formula  symmetry  case  functional  remark  result
bare InP(110)  -  surface In atom (bonded to 3 P, and to C of the adsorbate; level with the adsorbate-free surface's top heavy atom) beside the adsorbed product of the step ZnEt2 → ZnEt* + Et*, coverage 0.68 per nm²  HSE06 ΔSCF on r²SCAN+rVV10 geometries  its lab check passed, but had no case like this; the product may have lower forms  In 3d5/2 relative binding energy (substrate line set to zero) -0.33 eV
bare (010) surface of NiSi (space group Pnma, b < a and b < c)  -  I atom (bonded to Hf, and to Si of the surface) of intact adsorbed HfI4, adsorption density 0.89 nm⁻²  r²SCAN+rVV10  the thin slab distorts; the surface is metastable, as it has a lower form; partly dissociated, with a bond stretched by over 18%; at best metastable, as a reacted form is lower  I-Hf bond distance 3.21 Å; d(I–Si_surf) 2.64 Å; perpendicular height above the outermost heavy atom of the adsorbate-free substrate 2.3 Å
Ti2CN  I4_1/amd  gallium substituting for carbon (Ga_C), chemically ordered alloy  RPBE on r²SCAN geometries  not checked against measurements  heat of solution of gallium (references: bulk Ga, diamond-phase carbon) 4.89 eV
a shorted capacitor of polar (Pca21) Hf0.5Zr0.5O2 (111) between Ir(111) electrodes  -  6 cation planes thick, ordered alloy, fcc Ir strained to fit the film, abrupt single-domain model, polarization counted from cubic fluorite, with 1/2 O added and 1/2 H added for each outermost cation at its top interface, polarized toward the top interface  RPBE on r²SCAN+rVV10 geometries  the same calculation in HSE06 missed its lab check  electron Schottky barrier height with polarization pointing away from the interface 2.00 eV; electron injection barrier at the electrode to which the polarization points 2.62 eV; hole Schottky barrier height with polarization pointing away from the interface 2.14 eV; depth of the valence-band maximum below the electrode Fermi level (P toward the interface) 1.52 eV
fluorinated (-111)-oriented slab of monoclinic HfO2 with 18.3 × 10¹⁴ fluorine atoms per cm²  -  reaction Hf* + F* + CH3SH(g) → Hf(SCH3)* + HF(g) at a top Hf atom (originally bonded to 6 F; already out on the surface, 6.3 Å from its lattice site), with surface reconstruction, 1.31 nm² surface cell  r²SCAN+rVV10  not checked against measurements; the surface has many rebuilt forms, and lower ones may exist; the surface is metastable, as it has a lower form  reaction energy of the ligand uptake step 0.83 eV
diffusion of nickel along the Σ3 (112)[1-10] symmetrical tilt grain boundary in face-centered cubic aluminum  -  -  PBEsol  the same calculation in r2SCAN missed its lab check; may depend on the cell's width  activation energy for migration of the Ni interstitial or interstitialcy along [11-1] 1.43 eV
4H-carborundum  -  arsenic–carbon complex (As_Si–C_Si), 4H polytype, charge +1, on the Si site with 4 C at 1.88 to 1.89 Å, atom: As with 4 C at 1.92 to 1.98 Å, part of the defect  HSE06 ΔSCF on r²SCAN geometries  such values missed their lab check  As 3d core-level binding energy shift relative to substitutional As on the Si site in charge state +1 -0.04 eV
amorphous In-Ga-Zn-O (In:Ga:Zn = 5:1:3)  -  In atom (neighbours O at 2.14, 2.14, 2.14, 2.26, 2.33 and 2.45 Å; nearest metal Zn at 3.06 Å; 2.08 Å from the defect) at an O vacancy (charge +2; the missing O was bonded to 2 In and 2 Zn; nearest metals In at 2.1 Å, Zn at 2.4 Å, In at 2.5 Å, Zn at 2.7 Å and Zn at 2.9 Å)  HSE06 on r²SCAN geometries  such values missed their lab check, which had only other elements; a learned potential made the glass; includes a lasting rearrangement of the glass  ¹¹⁵In quadrupolar coupling constant C_Q -236 MHz; quadrupole asymmetry parameter η 0.61
the reaction CH3CH2I* → CH3CHI* + H* on Rh(111) precovered with 2.5 Me-amd per nm²  -  1.57 nm² cell, Me-amd: N,N'-dimethylacetamidinate  harmonic transition-state theory on optB88-vdW//rev-vdW-DF2  the same calculation in rev-vdW-DF2 missed its lab check on clean surfaces' barriers; the barrier may be too high, as the path starts above the reactants' lowest state; any barrier to entering the layer is left out  log₁₀ of the reaction probability per gas-surface collision at 300 °C, without blocking by the layer -5.1
beta-Si3N4  P63/m  Se on N's site, charge -2, spin 1/2, on the N site with 3 Si at a mean 1.74 Å, about C1 symmetry  HSE06  this charge is never the stable one  net unpaired spin on all nitrogen atoms combined 0.24 electrons; net unpaired spin on all selenium atoms combined 0.14 electrons; net unpaired spin on all silicon atoms combined 0.62 electrons
MoBr4 adsorbed on Si-terminated Mo3Si(110) precovered with 17.7 Si per nm²  -  1.35 nm² cell  rev-vdW-DF2  the surface itself rearranges; the search may have missed a lower arrangement of the layer  minimum bond length from adsorbed-species molybdenum to surface silicon 2.52 Å; minimum bond length from adsorbed-species bromine to surface silicon 2.40 Å; longest Mo-Br bond length in the adsorbate 2.79 Å
zincblende SiGe  -  phosphorus–phosphorus complex (P_Ge–P_Si), an ordered alloy, charge 0, C3v symmetry, atom: the defect's P nearest to Si, with 3 Si as neighbours  r²SCAN  -  largest principal self-force constant with all other atoms frozen 15.2 eV/Å²; self-force constant along the middle principal axis with the rest of the lattice frozen 15.2 eV/Å²; smallest eigenvalue of the on-site force-constant matrix with all other atoms held fixed 3.50 eV/Å²